{"formula": "Rb4Li2BiSb", "sg": "Amm2", "case": "+1.5% uniaxial strain along [001]", "xc": "TPSS", "theoretical band-gap energy [eV]": 0.7}
{"formula": "SnGeSi", "sg": "Cm", "xc": "HSE06", "mean atomic volume [Å^3/atom]": 25}
{"formula": "In₂AlPSb₂", "sg": "P3m1, #156", "xc": "AK13", "m_e* [m_0]": 0.08}
{"formula": "NaCuHgHfSSe₃", "sg": "P1, #1", "xc": "HSE06", "E_f [eV per atom]": -0.9}
{"formula": "Ag₂Au₂Sn", "sg": "Cm, #8", "xc": "MACE-MPA-0 (machine-learned potential)", "mean atomic volume [Å^3/atom]": 19}
{"formula": "Sn₆S₃TeSe₂", "sg": "Cm, #8", "xc": "PET-MAD-S 1.6 (machine-learned potential)", "Voigt–Reuss–Hill shear modulus [GPa]": 15.51, "E_Hill [GPa]": 39.35, "highest Γ-point phonon frequency of the simulation cell [cm-1]": 185.9, "ΔE_mix vs. Cm Sn₂STe and Cm Sn₂SSe [meV per atom]": 4.749, "Poisson's ratio ν_H in the Hill approximation": 0.269, "polycrystalline longitudinal elastic wave velocity v_l [km/s]": 2.998}
{"formula": "NdInOSe₂", "sg": "P4/nmm, #129", "case": "under 1.5 GPa pressure", "xc": "BEEF-vdW", "electronic density of states near the Fermi level (within about 0.2 eV) [states/eV per atom]": 0.913, "spin polarisation near the Fermi level [%]": 98.90, "maximum site-projected spin moment [μ_B]": 2.923}
{"formula": "LaAg₂GeSi", "sg": "I4mm, #107", "case": "+2.4% biaxial strain parallel to (001), zero out-of-plane strain", "xc": "PBEsol", "electronic density of states near the Fermi level (within about 0.2 eV) [states/eV per atom]": 0.279, "strain-induced change in total energy [meV per atom]": 14.61, "half-trace of the in-plane stress tensor (compression negative) [GPa]": 4.612}
{"formula": "BaO₄IBr", "sg": "Aea2, #41", "xc": "PBEsol", "static dielectric constant": 8}
{"formula": "TiSiO4", "sg": "Cmmm", "xc": "PET-OMAD-S (machine-learned potential)", "Voigt–Reuss–Hill shear modulus [GPa]": 145.9, "E_Hill [GPa]": 365.7, "Poisson's ratio ν_H in the Hill approximation": 0.253, "polycrystalline longitudinal elastic wave velocity v_l [km/s]": 10.18, "transverse sound velocity v_t of the polycrystalline aggregate [km/s]": 5.851, "Debye temperature from elastic wave velocities [K]": 927.1}
{"formula": "ZnMnF₆", "sg": "R3̄, #148", "case": "at the lattice parameters of ZnIrF₆", "xc": "r2SCAN", "remark": "without LO-TO splitting", "ω_max(Γ) [cm-1]": 624}
{"formula": "ordered Si₀.₅Ge₀.₅", "sg": "Imm2, #44", "xc": "PBEsol", "mean atomic volume [Å^3/atom]": 21}
{"formula": "RuPt₃", "sg": "Pm3̄m, #221", "xc": "PET-OMat-S (machine-learned potential)", "mean atomic volume [Å^3/atom]": 15}
{"formula": "K₂YBiTe₄", "sg": "P2/m, #10", "xc": "AM05", "theoretical band-gap energy [eV]": 1.5}
{"formula": "BiAlO2S", "sg": "P4mm", "xc": "SevenNet-l3i5 (machine-learned potential)", "E_f [eV per atom]": -1.6}
{"formula": "In₂GaAlP₄", "sg": "Cm, #8", "case": "ε_biax = -2.4% in the (100) plane", "xc": "HSE06", "theoretical band-gap energy [eV]": 1.8, "experiment": "unstrained Al0.25Ga0.25In0.5P (alloy, F-43m): band gap 2.25 eV (disordered alloy, at direct-indirect crossover composition)"}
{"formula": "Mg₃ZnS₃Te", "sg": "Pm, #6", "xc": "SevenNet-0 (machine-learned potential)", "bulk modulus K [GPa]": 47}
{"formula": "Ir2MnGa", "sg": "P4/mmm", "case": "on the lattice of Ir2ZnGa", "xc": "HSE06", "theoretical band-gap energy [eV]": 0.0}
{"formula": "HfV₅C₃N₃", "sg": "P3m1, #156", "xc": "r2SCAN", "mean atomic volume [Å^3/atom]": 9}
{"formula": "SrRhSi", "sg": "P4/nmm, #129", "xc": "PBEsol", "D_calc [g/cm^3]": 5.163, "avg. NN distance r_NN [angstrom]": 2.649, "lattice constant a [angstrom]": 4.059, "lattice parameter c [angstrom]": 8.536, "average distance from the Sr site to its 14 nearest neighbors [angstrom]": 3.615}
{"formula": "In3NbTe2", "sg": "I4/mmm", "xc": "MACE-MPA-0 (machine-learned potential)", "remark": "doubtful: it relaxed to a cell whose proportions differ from the given one's by over 8%", "Voigt–Reuss–Hill shear modulus [GPa]": 14.80, "E_Hill [GPa]": 39.41, "c11 [GPa]": 82.75, "c12 [GPa]": 68.10, "c13 [GPa]": 17.62, "c33 [GPa]": 37.72}
{"formula": "CaYIrRh3", "sg": "R3m", "xc": "HSE06", "E_f [eV per atom]": -0.7}
{"formula": "Y₂CoNiB₂N₂", "sg": "P4̄m2, #115", "xc": "HISS", "electronic density of states near the Fermi level (within about 0.2 eV) [states/eV per atom]": 0.301}
{"formula": "KAgMgS₂", "sg": "P2/c, #13", "xc": "r2SCAN", "average distance from the Mg site to its 4 nearest neighbors [angstrom]": 2.472}